Calculated properties

rev-vdW-DF2//r²SCAN+rVV10 predicts that acetylacetone (enol) adsorbed on methyl-functionalized amorphous SiO2 (model of SiOCH) with 2.8 Si-CH3/nm² and 1.4 OH/nm² (cell footprint 1.45 nm²) (remark: not checked against measurements; one patch of a glass that a learned potential made; the slab may have a lower form) has a molecular adsorption energy (negative if bound) of -0.79 eV.